With HISS, we obtain for an O vacancy with 2 N in place of 2 O beside it near the interface of amorphous SiO2 on amorphous InGaZnO4 (model 2) (6.6 Å into the amorphous InGaZnO4 from interface 1) (remark: one site in one model; shallow levels aren't counted; involves a charge at which two N have bonded as N2 or its anion; the defect moves or rebonds away from this site; includes a wider rearrangement of the stack) a stable charge state at the VBM of amorphous InGaZnO$_{4}$ of 6 e.